crystal	space group	system	theory	electronic DOS in a window of about ±0.4 eV centered on the Fermi energy [states/eV per atom]
HfTiAsP	P-3m1	Pb substituting for As, 1 in 8	r²SCAN	0.376